Computed values

Within DFT (LDA), a (100)-oriented surface of B11 ZrAg (3.4 Å thick) is found to have an electronic density of states near the Fermi level (within about 0.2 eV) of 1.164 states/eV per atom.
A sheet of Sn3H was studied in DFT-PBEsol, where its electronic density of states near the Fermi level (within about 0.2 eV) equals 0.030 states/eV per atom.
Pd1 Pt1 W1 (Imm2) was studied in rev-vdW-DF2, where its electronic density of states near the Fermi level (within about 0.2 eV) equals 0.560 states/eV per atom and its average band velocity magnitude at EF equals 5.163 10⁵ m/s.
A (0001)-oriented surface of hcp Pd (P6_3/mmc) (11.4 Å thick) was studied in DFT-PBEsol, where its electronic density of states near the Fermi level (within about 0.2 eV) equals 2.315 states/eV per atom.
Within DFT-PBEsol, a (100)-oriented surface of Ag1 Ce1 Cu1 Ge2 (I-4m2) (4.2 Å thick) is found to have an electronic density of states near the Fermi level (within about 0.2 eV) of 1.670 states/eV per atom, a spin polarization near the Fermi level of 78.11 % and a highest spin magnetic moment among all atomic sites of 0.741 Bohr magnetons.
Within LDA (VWN), a 2D sheet of Br2 Pd1 (R-3m) (layer number N = 1) is found to have an electronic density of states near the Fermi level (within about 0.2 eV) of 2.064 states/eV per atom.
Ti2SiGe3 (C2) was studied in DFT-r2SCAN, where its electronic density of states near the Fermi level (within about 0.2 eV) equals 0.332 states/eV per atom.
A (101)-oriented surface of Ni1 W1 (P4/mmm) (10.8 Å thick) was studied in DFT (LDA), where its electronic density of states near the Fermi level (within about 0.2 eV) equals 0.812 states/eV per atom.
A (010)-oriented surface of ordered Hf0.5Ti0.5Si (P2_1/m) (7.3 Å thick) was studied in DFT (LDA), where its electronic density of states near the Fermi level (within about 0.2 eV) equals 0.581 states/eV per atom.
Within DFT-PBEsol, a (10-10)-oriented surface of Bi1 Pd1 (P6_3/mmc) (3.7 Å thick) is found to have an electronic density of states near the Fermi level (within about 0.2 eV) of 0.716 states/eV per atom.
A 2D sheet of 1T-NbS2 (P-3m1) (5 monolayers) was studied in DFT-r2SCAN, where its electronic density of states near the Fermi level (within about 0.2 eV) equals 0.547 states/eV per atom.
A (010)-oriented surface of ordered Zr0.5Ti0.5Si2 (Pmmn) (3.6 Å thick) was studied in DFT (LDA), where its electronic density of states near the Fermi level (within about 0.2 eV) equals 0.449 states/eV per atom.
Within BLYP, Cu1 Ni2 Sn1 (Ama2) is found to have an electronic density of states near the Fermi level (within about 0.2 eV) of 0.565 states/eV per atom.
A (100)-oriented surface of Co2 Si2 Zr1 (I4/mmm) (5.6 Å thick) was studied in DFT-PBE, where its electronic density of states near the Fermi level (within about 0.2 eV) equals 1.034 states/eV per atom.
Within DFT-PBE, the (110) surface of LiRhAl2 (Fm-3m) (12.7 Å film) is found to have an electronic density of states near the Fermi level (within about 0.2 eV) of 0.391 states/eV per atom.
Within DFT-PBE, the (11-20) surface of ZrWC (P3m1) (4.7 Å film) is found to have an electronic density of states near the Fermi level (within about 0.2 eV) of 0.621 states/eV per atom.